Simulation summary

Formula	Symmetry	Method	Remark	top zone-centre optical mode [cm^-1]
ordered Rb₀.₅Cs₀.₅TlBr₀.₅Cl₁.₅	Pm, #6	r²SCAN	without LO-TO splitting	140